crystal, symmetry, case, method, remark, result
NiAl (nickel monoaluminide), "Pm-3m, cubic", "free-standing (111) slab, 0.74 nm thick,, 9 atomic layers, Al-terminated on both sides, ordered O adlayer of 7.1 atoms/nm² on the top surface, T = 300 K, transport along [1-21]", PBEsol on rescaled r2SCAN geometries, not checked against measurements, ballistic conductance divided by width (Gb/W) 4.92 G₀/nm; specific ballistic conductance Gb/A 0.513 ×10¹⁵ S/m²; ballistic conductance per unit area relative to bulk 0.489; fraction of bulk conductivity at the same constant scattering time 0.409; ballistic conductance relative to the clean film along the same crystal direction 0.517
Al3Sc (scandium trialuminide), "Pm-3m, cubic", "free-standing (111) slab, 4.95 nm thick,, conduction along [10-1] at 300 K, 21 atomic planes thick", RPBE on rescaled r2SCAN geometries, not checked against measurements, ballistic conductance per unit width for a Fermi level shift of -0.2 eV 27.9 G₀/nm; ballistic conductance per unit width for a Fermi level shift of -0.1 eV 26.4 G₀/nm; ballistic conductance per unit width for a Fermi level shift of +0.1 eV 25.1 G₀/nm; ballistic conductance per unit width for a Fermi level shift of +0.2 eV 25.0 G₀/nm
Mo (molybdenum), "Im-3m, cubic", "free-standing (100) slab, 3.94 nm thick,, conduction along [011] at 300 K, 25 atomic planes thick", r2SCAN, not checked against measurements, ballistic conductance divided by width (Gb/W) 39.1 G₀/nm; specific ballistic conductance Gb/A 0.769 ×10¹⁵ S/m²; ballistic conductance per unit area relative to bulk 0.669; fraction of bulk conductivity at the same constant scattering time 0.430
CoSi2 (cobalt disilicide), "Fm-3m, cubic", "free-standing (111) slab, 1.84 nm thick,, 18-atomic-layer slab, both surfaces Si-terminated, unrelaxed spacing of 0.77 Å to the subsurface Co layer, ordered O adlayer (8.2 atoms/nm²) on the top surface, T = 300 K, transport along [10-1]", RPBE on rescaled r2SCAN geometries, not checked against measurements, ballistic conductance divided by width (Gb/W) 16.6 G₀/nm; specific ballistic conductance Gb/A 0.691 ×10¹⁵ S/m²; ballistic conductance per unit area relative to bulk 0.882; fraction of bulk conductivity at the same constant scattering time 0.620; ballistic conductance relative to the clean film along the same crystal direction 0.868
Au (gold), "Fm-3m, cubic", "free-standing (111) slab, 0.48 nm thick,, conduction along [1-21] at 300 K, 2 atomic planes thick", PBEsol + non-self-consistent spin-orbit coupling on rescaled r2SCAN geometries, not checked against measurements, ballistic conductance per unit width for a Fermi level shift of -0.2 eV 5.29 G₀/nm; ballistic conductance per unit width for a Fermi level shift of -0.1 eV 5.60 G₀/nm; ballistic conductance per unit width for a Fermi level shift of +0.1 eV 5.80 G₀/nm; ballistic conductance per unit width for a Fermi level shift of +0.2 eV 5.65 G₀/nm
RuAl (ruthenium aluminide), "Pm-3m, cubic", "free-standing (100) slab, 0.75 nm thick,, 5 atomic layers, Al-terminated on both sides, ordered O adlayer of 5.6 atoms/nm² on the top surface, T = 300 K, transport along [010]", RPBE on rescaled r2SCAN geometries, not checked against measurements, ballistic conductance per unit width for a Fermi level shift of -0.2 eV 5.39 G₀/nm; ballistic conductance per unit width for a Fermi level shift of -0.1 eV 5.69 G₀/nm; ballistic conductance per unit width for a Fermi level shift of +0.1 eV 4.44 G₀/nm; ballistic conductance per unit width for a Fermi level shift of +0.2 eV 3.75 G₀/nm
Ir (iridium), "Fm-3m, cubic", "free-standing (100) slab, 0.77 nm thick,, 4 layers of atoms, upper face decorated with ordered nitrogen adatoms (6.7 nm⁻²), J ∥ [001], T = 300 K", PBEsol + non-self-consistent spin-orbit coupling on rescaled r2SCAN geometries, not checked against measurements, ballistic conductance divided by width (Gb/W) 12.3 G₀/nm; specific ballistic conductance Gb/A 1.24 ×10¹⁵ S/m²; ballistic conductance per unit area relative to bulk 0.636; fraction of bulk conductivity at the same constant scattering time 0.353; ballistic conductance relative to the clean film along the same crystal direction 0.673
CoSi, P213, "free-standing 1.31 nm thick (100) film, 24 atomic layers, both faces Co/Si-terminated and cut 0.87 Å above the next Co/Si layer, 300 K, current along the less conductive in-plane <100> axis", PBEsol + non-self-consistent spin-orbit coupling on rescaled r2SCAN geometries, not checked against measurements; functionals differ widely on its moments, ballistic conductance per unit width for a Fermi level shift of -0.2 eV 4.16 G₀/nm; ballistic conductance per unit width for a Fermi level shift of -0.1 eV 3.37 G₀/nm; ballistic conductance per unit width for a Fermi level shift of +0.1 eV 4.65 G₀/nm; ballistic conductance per unit width for a Fermi level shift of +0.2 eV 3.54 G₀/nm